{"compound": "clean Ru(0001)", "system": "C atom (in C7H9; bonded to 3 C, and to Ru of the surface) of the adsorbed product of the step Ru(EtCp)2 → Ru(EtCp)* + EtCp*, coverage = 0.99/nm2", "method": "r2SCAN ΔSCF on r2SCAN+rVV10 geometries", "remark": "not checked against measurements; the product may have lower forms", "core-level C 1s binding-energy shift (relative to C bonded to 3 C and Ru in gaseous Ru(EtCp)2, after adding the adsorbate-free surface's work function) [eV]": -0.25, "initial-state part of the C 1s shift (relative to C bonded to 3 C and Ru in gaseous Ru(EtCp)2, after adding the adsorbate-free surface's work function) [eV]": 2.20, "final-state (screening) part of the C 1s shift (relative to C bonded to 3 C and Ru in gaseous Ru(EtCp)2, after adding the adsorbate-free surface's work function) [eV]": -2.45}
{"compound": "clean Pt(111)", "system": "C atom (in CH3Al; bonded to 3 H and Al) of reacted AlMe3 (split into CH3Al (on Pt) and 2 × CH3 (on Pt)), coverage = 0.94/nm2", "method": "PBEsol ΔSCF on r2SCAN+rVV10 geometries", "remark": "not checked against measurements; other products may be lower", "ΔBE(C 1s) vs. C bonded to 3 H and Al in AlMe3(g) (adsorbate-free surface work function added) [eV]": -0.39}
{"compound": "gaseous isopropanol (iPrOH)", "system": "C atom (bonded to 3 H and C; one of 2 alike), isolated molecule", "method": "CCSD(T) with a fixed core hole on r2SCAN+rVV10 geometries", "XPS chemical shift of C 1s vs. C bonded to 4 H in CH4(g) [eV]": -0.27}
{"compound": "gaseous butanethiol (BuSH)", "system": "C atom (bonded to 2 H and 2 C; the higher in binding energy of 2 such), isolated gas-phase molecule", "method": "CCSD(T) with a fixed core hole on r2SCAN+rVV10 geometries", "XPS chemical shift of C 1s vs. C bonded to 4 H in CH4(g) [eV]": -0.18}
{"compound": "hydroxylated hexagonal La2O3(0001) (10.0 OH/nm²)", "system": "C atom (in C6H17N2OZr; bonded to 3 H and N; one of 2 alike) of the adsorbed product of the step O-Zr(NEtMe)3* + H2O → O-Zr(NEtMe)2(OH)* + HNEtMe (earlier: Zr(NEtMe)4 binds at O-H and loses NEtMe as HNEtMe), coverage = 0.83/nm2", "method": "r2SCAN ΔSCF on r2SCAN+rVV10 geometries", "remark": "not checked against measurements; one of several forms of this termination; the surface is metastable, as it has a lower form; the product may have lower forms; a little less sure, as it converged slowly", "ΔEB(C 1s) referenced to the mean of 4 C atoms bonded to 3 H and N in gas-phase TEMAZ [eV]": -1.52, "final-state (screening) part of the C 1s shift (relative to C bonded to 3 H and N in gaseous Zr(NEtMe)4, a mean over 4 such atoms) [eV]": -0.60}
{"compound": "p(2×2) asymmetric-dimer reconstruction of clean Ge(100)", "system": "C atom (in C9H24HfN3; bonded to 3 H and N; one of 3 alike) of the adsorbed product of the step Hf(NEtMe)4 → Hf(NEtMe)3* + NEtMe*, coverage = 0.78/nm2", "method": "HSE06 ΔSCF on r2SCAN+rVV10 geometries", "remark": "not checked against measurements; the product may have lower forms", "carbon 1s core-electron binding-energy shift relative to C bonded to 3 H and N in gaseous Hf(NEtMe)4, averaged over 4 such atoms [eV]": -0.27}
{"compound": "hydroxylated monoclinic HfO2(001), with 7.6 bridging OH per nm²", "system": "C atom (in CHO2; bonded to H and 2 O) of reacted HCOOH (split into CHO2 (on Hf) and H (on O)), coverage 0.95 per nm²", "method": "HSE06 ΔSCF on r2SCAN+rVV10 geometries", "remark": "not checked against measurements; other products may be lower; less sure, as electrons probably drifted into a level that the hole pulls down", "C 1s XPS chemical shift with respect to C bound to H and 2 O in gas-phase HCOOH [eV]": -1.99}
{"compound": "pristine (101) facet of anatase TiO2", "system": "C atom (bonded to O and Mo; one of 6 alike) of intact adsorbed Mo(CO)6, coverage = 0.86/nm2", "method": "PBEsol ΔSCF on r2SCAN+rVV10 geometries", "remark": "not checked against measurements", "C 1s CLS relative to the C bonded to O and Mo in gas-phase molybdenum hexacarbonyl [eV]": -0.27}
{"compound": "SiO2/4H-SiC structure with polar interfaces", "system": "C atom (bonded to 4 Si at 1.86 to 1.93 Å; 2.1 Å from the defect's centre; 6.3 Å into the 4H-SiC from the interface at the Si face (0001) of 4H-SiC) at a Si vacancy (charge -2; 5.8 Å into the 4H-SiC from the interface at the Si face (0001) of 4H-SiC) in a stack", "method": "r2SCAN ΔSCF on HSE06 geometries", "remark": "atoms' shifts narrowly missed their lab check; one small model of the interface", "C 1s binding energy shift with respect to the average in the interior of defect-free 4H-SiC [eV]": -1.26}
{"compound": "hydroxyl-terminated α-Al2O3(0001) at a bridging OH coverage of 15.3 nm⁻²", "system": "C atom (in a molecule with no bond to the surface; bonded to 2 H, C and Ru; one of 2 alike) of intact adsorbed tricarbonyl(2,3-dimethylbutadiene)ruthenium, coverage = 0.73/nm2", "method": "PBEsol ΔSCF on r2SCAN+rVV10 geometries", "remark": "not checked against measurements", "core-level C 1s binding-energy shift (relative to C bonded to 2 H, C and Ru in gaseous Ru(dmbd)(CO)3) [eV]": -1.35}
{"compound": "GaN(0001), with OH on three in four of the top Ga atoms and H2O on the rest", "system": "C atom (in C5HF6O2, which has no bond to the surface; bonded to O and 2 C; one of 2 alike) of reacted hexafluoroacetylacetone (enol) (split into C5HF6O2 (with no bond to the surface) and H (on O)), coverage 0.95 per nm²", "method": "r2SCAN ΔSCF on r2SCAN+rVV10 geometries", "remark": "not checked against measurements; the slab has an unscreened polarization field; the surface is metastable, as it has a lower form; other products may be lower; less sure, as electrons probably drifted into a level that the hole pulls down", "core-level C 1s binding-energy shift (relative to C bonded to O and 2 C in gaseous Hhfac, a mean over 2 such atoms) [eV]": -2.21, "final-state (screening) part of the C 1s shift (relative to C bonded to O and 2 C in gaseous Hhfac, a mean over 2 such atoms) [eV]": -1.16}
{"compound": "hydroxylated monoclinic ZrO2(001), with 7.5 bridging OH per nm²", "system": "C atom (in C6H18N3Zr; bonded to 3 H and N; one of 6 alike) of the adsorbed product of the step O-H* + Zr(NMe2)4 → O-Zr(NMe2)3* + HNMe2, coverage 0.93 per nm²", "method": "HSE06 ΔSCF on r2SCAN+rVV10 geometries", "remark": "not checked against measurements; the product may have lower forms", "C 1s chemical shift relative to C bonded to 3 H and N in gaseous tetrakis(dimethylamido)zirconium, averaged over 8 such atoms [eV]": -0.44}
{"compound": "bare TiN (100) substrate", "system": "C atom (bonded to 3 H and N; one of 4 alike) of intact adsorbed Hf(NEtMe)4, coverage = 0.56/nm2", "method": "RPBE ΔSCF on r2SCAN+rVV10 geometries", "remark": "not checked against measurements; the hole is probably overscreened in this small cell", "core-level C 1s binding-energy shift (relative to C bonded to 3 H and N in gaseous Hf(NEtMe)4, a mean over 4 such atoms, after adding the adsorbate-free surface's work function) [eV]": -1.63}
{"compound": "clean Ta(110)", "system": "C atom (in C6H14NSi; bonded to 3 H and C; one of 4 alike) of reacted SiH3(NiPr2) (split into C6H14NSi (on Ta) and 3 × H (on Ta)), coverage = 0.81/nm2", "method": "r2SCAN ΔSCF on r2SCAN+rVV10 geometries", "remark": "not checked against measurements; other products may be lower; the hole is probably overscreened in this small cell; a charge-transfer final state, so the main line may lie higher", "vacuum-referenced C 1s binding-energy shift (work function of the adsorbate-free surface added) vs. gas-phase SiH3(NiPr2) (C bonded to 3 H and C) [eV]": -0.80, "core-hole relaxation part of the work-function-corrected ΔEB(C 1s) w.r.t. C attached to 3 H and C in gas-phase SiH3(NiPr2) (adsorbate-free surface's φ added) [eV]": -1.46}
{"compound": "gaseous tetrafluoroethylene (C2F4)", "system": "C atom (bonded to 2 F and C; one of 2 alike), isolated molecule", "method": "CCSD(T) with a fixed core hole on r2SCAN+rVV10 geometries", "XPS chemical shift of C 1s vs. C bonded to 4 H in CH4(g) [eV]": 5.60}
{"compound": "am-SiO2 with a surface OH concentration of 4.1 per nm²", "system": "C atom (in C10H31N5Ta; bonded to 3 H and N; one of 10 alike) of reacted Ta(NMe2)5 (turned into C10H31N5Ta (with H from the slab, on O)), coverage = 0.69/nm2", "method": "HSE06 ΔSCF on r2SCAN+rVV10 geometries", "remark": "not checked against measurements; one small patch, and a learned potential made the glass; the surface is metastable, as it has a lower form; other products may be lower", "core-level C 1s binding-energy shift relative to C bonded to 3 H and N in gaseous Ta(NMe2)5 [eV]": -0.03}
{"compound": "bare AlN (10-10) substrate", "system": "C atom (in C9H24HfN3; bonded to 3 H and C; one of 3 alike) of reacted Hf(NEtMe)4 (split into C9H24HfN3 (on Al and N) and C3H8N (on Al)), coverage = 0.59/nm2", "method": "PBEsol ΔSCF on r2SCAN+rVV10 geometries", "remark": "not checked against measurements; other products may be lower", "C 1s CLS (ref.: C bonded to 3 H and 1 C in gaseous Hf(NMeEt)4) [eV]": 0.01}
{"compound": "bare θ-TaN(0001), ending in Ta", "system": "C atom (in C2H5; bonded to 3 H and C, and to Ta of the surface) of reacted EtSH (split into C2H5 (on Ta), S (on Ta) and H (on Ta)), coverage = 1.12/nm2", "method": "PBEsol ΔSCF on r2SCAN+rVV10 geometries", "remark": "not checked against measurements; the surface is metastable, as it has a lower form; other products may be lower", "core-level C 1s binding-energy shift (relative to C bonded to 3 H and C in gaseous EtSH, after adding the adsorbate-free surface's work function) [eV]": -0.96}
{"compound": "clean (0001) surface of β-Si3N4", "system": "C atom (bonded to H and 2 C, and to Si of the surface) of intact adsorbed RuCp2, coverage = 0.67/nm2", "method": "r2SCAN ΔSCF on r2SCAN+rVV10 geometries", "remark": "not checked against measurements; the surface is metastable, as it has a lower form; partly dissociated, with a bond stretched by over 18%", "core-level C 1s binding-energy shift (relative to C bonded to H, 2 C and Ru in gaseous RuCp2) [eV]": -0.51, "initial-state part of the C 1s shift (relative to C bonded to H, 2 C and Ru in gaseous RuCp2) [eV]": 0.65, "final-state (screening) part of the C 1s shift (relative to C bonded to H, 2 C and Ru in gaseous RuCp2) [eV]": -1.16}
{"compound": "am-InGaZnO4 with a surface OH concentration of 6.9 per nm²", "system": "C atom (in C7H12NOZr; bonded to H, 2 C and Zr; one of 5 alike) of the adsorbed product of the step O-Zr(C5H5)(NMe2)2* + H2O → O-Zr(C5H5)(NMe2)(OH)* + HNMe2 (earlier: ZrCp(NMe2)3 binds at O-H and loses NMe2 as HNMe2), coverage = 0.86/nm2", "method": "r2SCAN ΔSCF on r2SCAN+rVV10 geometries", "remark": "not checked against measurements; one small patch, and a learned potential made the glass; the surface is metastable, as it has a lower form; the product may have lower forms", "C 1s CLS vs. gaseous ZrCp(NMe2)3 (C bonded to H, 2 C and Zr) [eV]": -0.68, "initial-state part of the C 1s shift (relative to C bonded to H, 2 C and Zr in gaseous ZrCp(NMe2)3) [eV]": 0.09, "final-state (screening) part of the C 1s shift (relative to C bonded to H, 2 C and Zr in gaseous ZrCp(NMe2)3) [eV]": -0.77}
{"compound": "Si(111), with one Cl on each top Si atom", "system": "C atom (in C4H10AlO; bonded to 3 H and C; one of 2 alike) of reacted AlMe2(OiPr) (split into C4H10AlClO (with Cl from the slab, with no bond to the surface) and CH3 (on Si)), coverage 0.87 per nm²", "method": "PBEsol ΔSCF on r2SCAN+rVV10 geometries", "remark": "not checked against measurements; other products may be lower", "ΔEB(C 1s) vs. C bonded to 3 H and C in AlMe2(OiPr)(g) [eV]": -0.75}
{"compound": "clean Rh(111)", "system": "C atom (in C2H5N; bonded to 3 H and N) of the adsorbed product of the step NMe2* → MeN=CH2* + H* (earlier: NMe2 is adsorbed alone), coverage = 1.01/nm2", "method": "r2SCAN ΔSCF on r2SCAN+rVV10 geometries", "remark": "not checked against measurements; the product may have lower forms", "core-level C 1s binding-energy shift (relative to C bonded to 3 H and N in gaseous HNMe2, after adding the adsorbate-free surface's work function) [eV]": -1.26, "initial-state part of the C 1s shift (relative to C bonded to 3 H and N in gaseous HNMe2, after adding the adsorbate-free surface's work function) [eV]": 1.51, "final-state (screening) part of the C 1s shift (relative to C bonded to 3 H and N in gaseous HNMe2, after adding the adsorbate-free surface's work function) [eV]": -2.77}
{"compound": "0.25 ML O(fcc)/Ir(111)-(2×2)", "system": "C atom (bonded to 2 O and C) of intact adsorbed EtCOOH, coverage = 0.98/nm2", "method": "RPBE ΔSCF on r2SCAN+rVV10 geometries", "remark": "not checked against measurements; at best metastable, as a reacted form is lower", "C 1s core-level shift vs. C bonded to 2 O and C in gaseous propanoic acid (adsorbate-free surface work function added) [eV]": -1.78}
{"compound": "am-Ta2O5 with a surface OH concentration of 4.7 per nm²", "system": "C atom (bonded to H and 2 C; one of 5 alike) of intact adsorbed aniline, coverage = 0.79/nm2", "method": "r2SCAN ΔSCF on r2SCAN+rVV10 geometries", "remark": "not checked against measurements; one small patch, and a learned potential made the glass; the surface is metastable, as it has a lower form", "core-electron binding-energy shift of C 1s relative to C bonded to H and 2 C in aniline vapour, averaged over 5 such atoms [eV]": -0.43, "initial-state part of the C 1s shift (relative to C bonded to H and 2 C in gaseous aniline, a mean over 5 such atoms) [eV]": 0.64, "final-state (screening) part of the C 1s shift (relative to C bonded to H and 2 C in gaseous aniline, a mean over 5 such atoms) [eV]": -1.07}
{"compound": "clean Co(0001)", "system": "C atom (bonded to N and 2 C, and to Co of the surface) of intact adsorbed benzotriazole, coverage = 1.19/nm2", "method": "PBEsol ΔSCF on r2SCAN+rVV10 geometries", "remark": "not checked against measurements", "core-level C 1s binding-energy shift (relative to C bonded to N and 2 C in gaseous benzotriazole, 1.38, 1.40 and 1.41 Å from its heavy neighbours, after adding the adsorbate-free surface's work function) [eV]": -0.68}
{"compound": "clean Cu(111)", "system": "C atom (bonded to 2 H, N and C; one of 2 alike) of intact adsorbed ethylenediamine, coverage = 1.14/nm2", "method": "r2SCAN ΔSCF on r2SCAN+rVV10 geometries", "remark": "not checked against measurements; the hole is probably overscreened in this small cell", "core-level C 1s binding-energy shift (relative to C bonded to 2 H, N and C in gaseous ethylenediamine, after adding the adsorbate-free surface's work function) [eV]": 0.29}
{"compound": "Si0.5Ge0.5(100) with OH and H coadsorbed at the Si and Ge sites, respectively, of every dimer, on alternate sides of the row", "system": "C atom (in C8H26N4Sn; bonded to 3 H and N; one of 8 alike) of reacted Sn(NMe2)4 (turned into C8H26N4Sn (with H2 from the slab, on Ge)), coverage = 0.82/nm2", "method": "PBEsol ΔSCF on r2SCAN+rVV10 geometries", "remark": "not checked against measurements; one random arrangement of the alloy; other products may be lower", "C 1s binding energy shift with respect to C bound to 3 H and one N in gas-phase TDMASn [eV]": -0.94}
{"compound": "clean Pd(111)", "system": "C atom (in C2H5; bonded to 3 H and C) of the adsorbed product of the step ZnEt2 → ZnEt* + Et*, coverage = 0.95/nm2", "method": "PBEsol ΔSCF on r2SCAN+rVV10 geometries", "remark": "not checked against measurements; the product may have lower forms", "C 1s core-level shift vs. C bonded to 3 H and C in gaseous DEZ (adsorbate-free surface work function added) [eV]": -1.26}
{"compound": "unterminated 4H-SiC(11-20) surface", "system": "C atom (bonded to 2 O and C, and to C of the surface) of intact adsorbed acetic acid, coverage = 0.93/nm2", "method": "r2SCAN ΔSCF on r2SCAN+rVV10 geometries", "remark": "not checked against measurements; at best metastable, as a reacted form is lower", "C 1s BE shift (reference: C attached to C and 2 O in AcOH vapor) [eV]": -1.78, "C 1s chemical shift in the initial-state approximation, referenced to carbon bonded to 2 O and one C in the free AcOH molecule [eV]": 0.98, "ΔBE_final-state(C 1s) vs. C bonded to 2 O and C in AcOH(g) [eV]": -2.76}
{"compound": "hydroxylated wurtzite ZnO(10-10), with 3.0 terminal OH, 3.0 bridging OH and 3.0 H2O per nm²", "system": "C atom (in C2H6In; bonded to 3 H and In; one of 2 alike) of the adsorbed product of the step O-H* + InMe3 → O-InMe2* + CH4, coverage 0.75 per nm²", "method": "r2SCAN ΔSCF on r2SCAN+rVV10 geometries", "remark": "not checked against measurements; the product may have lower forms", "C 1s core-electron binding energy shift (ΔCEBE) from C attached to 3 H and one In in gaseous Me3In [eV]": -0.69, "ΔBE_initial(C 1s) vs. C bonded to 3 H and In in gas-phase InMe3 [eV]": 0.23, "final-state component of the C 1s XPS shift relative to C with 3 H and In neighbors in gaseous trimethylindium [eV]": -0.92}
{"compound": "hydroxylated rutile SnO2(110) with surface densities of 4.7 terminal and 4.7 bridging OH per nm²", "system": "C atom (in C2H6Ga; bonded to 3 H and Ga; one of 2 alike) of the adsorbed product of the step O-H* + GaMe3 → O-GaMe2* + CH4, coverage = 0.78/nm2", "method": "HSE06 ΔSCF on r2SCAN+rVV10 geometries", "remark": "not checked against measurements; the product may have lower forms", "C 1s core-level shift (CLS) referenced to C with 3 H and one Ga as bonded neighbors in the free TMGa molecule [eV]": -0.93}
{"compound": "bare CoSi2(111), ending in a Si-Co-Si trilayer", "system": "C atom (in C8H21N2Si; bonded to 3 C and N; C-C 1.52 to 1.53 Å, C-N 1.52 Å) of reacted SiH2(NHtBu)2 (split into C8H21N2Si (on Co and Si) and H (on Co and Si)), coverage 0.91 per nm²", "method": "PBEsol ΔSCF on r2SCAN+rVV10 geometries", "remark": "not checked against measurements; other products may be lower", "core-level C 1s binding-energy shift (relative to C bonded to N and 3 C in gaseous SiH2(NHtBu)2, after adding the adsorbate-free surface's work function) [eV]": -0.08}